TlCuCr$_{4}$Se$_{8}$ in F$\bar{4}$3m was studied in DFT-r2SCAN, where its magnitude of the Cr spin magnetic moment with spin-orbit coupling equals 2.94 μB and its net μ$_{spin}$ (SOC) equals 11.96 μB per formula unit. Within r2SCAN+rVV10, Sn$_{3}$GeSe$_{4}$ in Pmn2$_{1}$ is found to have an electron effective mass for density of states calculations of 1.1 m_0, a 300 K effective density of conduction-band states N$_{C}$ of 3e+19 per cm³, an energy separation to the next conduction band of 0.00 eV, a m$_{h}$ of 0.18 m_0, a density of states effective mass of holes of 0.45 m_0 and a N$_{v}$ at 300 K of 7.5e+18 per cm³.